Pd [Fm-3m, #225], H diffusing interstitially, rate-limiting transition state for 3D diffusion, H adjacent to 3 Pd
functional: r2SCAN meta-GGA
remark: run without spin, though r2SCAN would give the crystal moments
shortest hydrogen-palladium distance: 1.70 angstrom
shortest distance from H to any Pd site of the undistorted host lattice: 1.60 angstrom
jump length λ of the hydrogen atom: 1.70 angstrom